According to rev-vdW-DF2//r²SCAN+rVV10, bis(cyclopentadienyl)dihydridomolybdenum adsorbed on a full inhibitor layer of bis(dimethylamino)dimethylsilane (bound by SiMe2(NMe2)2 + H* → SiC4H12N* + C2H7N; 2.1 per nm²), less one molecule per cell, on amorphous SiO2 with 4.1 OH per nm² (1.45 nm² cell) (remark: not checked against measurements; one patch of a glass that a learned potential made; the reference layer relaxed to a lower form; the slab has a lower form) has an adsorption energy for molecular (undissociated) adsorption, negative if favorable of -0.68 eV. According to r²SCAN+rVV10, diethylzinc adsorbed on a full inhibitor layer of aniline (bound by aniline → C6H6N* + ½ H2; 2.6 per nm²) on clean Mo(110) (surface cell area 1.54 nm²) (remark: not checked against measurements) has an adsorption energy for molecular (undissociated) adsorption, negative if favorable of -0.65 eV. At the r²SCAN+rVV10 level, tetrakis(dimethylamido)hafnium adsorbed on a full inhibitor layer of (dimethylamino)trimethylsilane (bound by SiMe3(NMe2) + H* → SiC3H9* + C2H7N; 2.5 per nm²) on OH-terminated disordered RuO2 layer on Ru(0001) at 3.8 OH/nm², modelling native ruthenium oxide (surface cell area 1.57 nm²) (remark: not checked against measurements; one patch of a glass that a learned potential made) shows an adsorption energy for molecular (undissociated) adsorption, negative if favorable of -0.72 eV. According to r²SCAN+rVV10, RuO4 adsorbed on clean a-Al2O3 surface (surface cell area 1.11 nm²) (remark: one patch of a glass that a learned potential made) has an adsorption energy for molecular (undissociated) adsorption, negative if favorable of -1.64 eV. At the optB88-vdW//r²SCAN+rVV10 level, dicarbonyl(methylcyclopentadienyl)(nitrosyl)molybdenum adsorbed on TiN(111) + 1 ML O (next-layer N sites) + 1/3 ML H (on O) (surface cell area 0.93 nm²) (remark: not checked against measurements) shows an adsorption energy for molecular (undissociated) adsorption, negative if favorable of -1.03 eV. According to ωB97M-V//r²SCAN+rVV10, Si2H6 adsorbed on a-Si3N4 with 4.3 NH2/nm² and 4.3 NH/nm² (surface cell area 1.16 nm²) (remark: not checked against measurements; one patch of a glass that a learned potential made; the slab has a lower form) has an adsorption energy for molecular (undissociated) adsorption, negative if favorable of -0.58 eV. According to optB88-vdW//r²SCAN+rVV10, bis(ethylcyclopentadienyl)ruthenium adsorbed on a full inhibitor layer of ethanethiol (bound by EtSH → C2H5S* + ½ H2; 6.1 per nm²) on clean Cu(111) (surface cell area 1.48 nm²) (remark: not checked against measurements) has an adsorption energy for molecular (undissociated) adsorption, negative if favorable of -0.63 eV. According to rev-vdW-DF2//r²SCAN+rVV10, tricarbonyl(trimethylenemethane)ruthenium adsorbed on clean Co(0001) (surface cell area 0.84 nm²) (remark: this method missed its lab check on desorption; the adsorbed molecule has a nearly broken bond) has an adsorption energy for molecular (undissociated) adsorption, negative if favorable of -2.67 eV. According to rev-vdW-DF2//r²SCAN+rVV10, (cyclopentadienyl)tris(dimethylamido)hafnium adsorbed on a full inhibitor layer of butyl(dimethylamino)dimethylsilane (bound by SiMe2(nBu)(NMe2) → SiC8H20N* + ½ H2; 2.0 per nm²) on bare W(110) (1.48 nm² cell) (remark: not checked against measurements) has an adsorption energy for molecular (undissociated) adsorption, negative if favorable of -0.83 eV. At the rev-vdW-DF2//r²SCAN+rVV10 level, tricarbonyl(2,3-dimethylbutadiene)ruthenium adsorbed on 2×1-reconstructed Si(100) with both atoms of each dimer terminated by one H apiece (surface cell area 1.18 nm²) (remark: not checked against measurements) shows an adsorption energy for molecular (undissociated) adsorption, negative if favorable of -0.51 eV. At the optB88-vdW//r²SCAN+rVV10 level, bis(ethylbenzene)molybdenum adsorbed on clean Ru(0001) (surface cell area 1.01 nm²) (remark: not checked against measurements; a structure isn't fully relaxed; crowded by its periodic images; the adsorbed molecule has a nearly broken bond) shows an adsorption energy for molecular (undissociated) adsorption, negative if favorable of -2.69 eV. According to r²SCAN+rVV10, H2O adsorbed on a full inhibitor layer of pivalic acid (bound by tBuCOOH + OH* → C5H9O2* + H2O; 3.3 per nm²) on amorphous HfO2 with 6.7×10¹⁴ OH/cm² (surface cell area 1.19 nm²) (remark: this method missed its lab check on layers' densities and losses; one patch of a glass that a learned potential made) has an adsorption energy for molecular (undissociated) adsorption, negative if favorable of -0.85 eV. At the HSE06-D3(BJ)//r²SCAN+rVV10 level, HfCl4 adsorbed on a full inhibitor layer of ethanol (bound by EtOH + OH* → C2H5O* + H2O; 5.6 per nm²), less one molecule per cell, on Cu2O(100) with 5.6 bridging OH/nm² (model of native copper oxide) (surface cell area 1.43 nm²) (remark: not checked against measurements) shows an adsorption energy for molecular (undissociated) adsorption, negative if favorable of -1.10 eV.